| formula | symmetry | case | method | remark | result |
|---|---|---|---|---|---|
| ScBN2 | P3m1 | on the lattice of AlBN2 | rev-vdW-DF2 | - | electronic DOS in a window of about ±0.4 eV centered on the Fermi energy 0.755 states/eV per atom |
| CrHfF6 | I4/mmm | P = 9 GPa | HSE06 | - | net spin moment 0.50 μ_B/atom |
| bcc Ar | - | - | SCAN | doubtful | directionally averaged hole effective mass (harmonic mean) 3.511 m0 |
| C5H6N2O4 | P-1 | P = 6 GPa | r²SCAN+D3(BJ) | - | computed smallest valence-to-conduction band gap at the same k-point 3.442 eV |
| NbW2MoS8 | Pmm2 | [001], [100] shear strain component = +3.6% | r²SCAN | - | electronic DOS in a window of about ±0.4 eV centered on the Fermi energy 0.266 states/eV per atom |
| CsSe3 | P-1 | on the lattice of CsS3 | PBEsol | - | effective mass of electrons 0.69 m0 |
| ordered CsTe0.75Se0.25 | Pm | - | r²SCAN | - | computed smallest valence-to-conduction band gap at the same k-point 1.405 eV |
| VNi2Ga | P21/m | - | SevenNet-l3i5 (machine-learned potential) | - | formation enthalpy -0.25 eV atom⁻¹ |